Simulation summary

SiC3 in R3m, +0.75% biaxial strain in the (0001) plane by MEAM (force field) -> strain energy per atom 1.613 meV atom⁻¹, average in-plane normal stress (+ tensile, − compressive) 4.682 GPa
W3ZrSe4Te4 in P3m1, trigonal by DFT-LDA -> DOS within ~0.4 eV of EF 0.283 states/eV per atom